## aluminum cluster (n = 5) on a bare TiN(111) substrate with an titanium-terminated surface, most stable cluster geometry obtained, surface reaction not included
PBEsol results
remark: the same calculation in r2SCAN+rVV10 missed its lab check; includes a change of the slab's own moment; a larger cell may hold a lower, longer shape; the program warned about an electronic state; the slab's magnetism may be an artefact
energy to detach one atom as an isolated adatom: 1.01 eV

## 5-atom Cu cluster on Ru(0001), with a full layer of H in fcc hollows, most stable cluster geometry obtained, surface reaction not included
PBEsol results
remark: the same calculation in r2SCAN+rVV10 missed its lab check; rests on an intact structure that is metastable against reacting with the surface
energy to detach one atom as an isolated adatom: 0.68 eV
energy to split into adsorbed clusters of 3 and 2 atoms: 0.65 eV

## Ru_6 on clean Ta-terminated θ-TaN(0001), most stable cluster geometry obtained, surface reaction not included
r²SCAN+rVV10 results
remark: this method missed its lab check; a larger cell may hold a lower, longer shape; the program warned about an electronic state; the slab's magnetism may be an artefact
energy to detach one atom as an isolated adatom: 0.00 eV
energy to split into adsorbed clusters of 4 and 2 atoms: 0.18 eV

## a 3-atom Mo cluster on monolayer MoS2, lowest form found, unreacted with the surface
PBEsol results
remark: the same calculation in r2SCAN+rVV10 missed its lab check; rests on an intact structure that is metastable against reacting with the surface; the flat form isn't level
energy to detach one atom as an isolated adatom: 2.99 eV

## a 6-atom Co cluster on monolayer MoSe2, lowest form found, unreacted with the surface
r²SCAN+rVV10 results
remark: this method missed its lab check; rests on an intact structure that is metastable against reacting with the surface
energy to detach one atom as an isolated adatom: 1.58 eV
energy to split into adsorbed clusters of 4 and 2 atoms: 1.96 eV
energy to split into adsorbed clusters of 3 and 3 atoms: 2.56 eV

## cluster of 6 copper atoms on the (101) face of α-cristobalite SiO$_{2}$ bearing 4.9 silicon-hydrogen bonds per square nanometer, most stable cluster geometry obtained, surface reaction not included
rev-vdW-DF2 results
remark: the same calculation in r2SCAN+rVV10 missed its lab check; rests on an intact structure that is metastable against reacting with the surface; the program warned about an electronic state
energy to detach one atom as an isolated adatom: 2.75 eV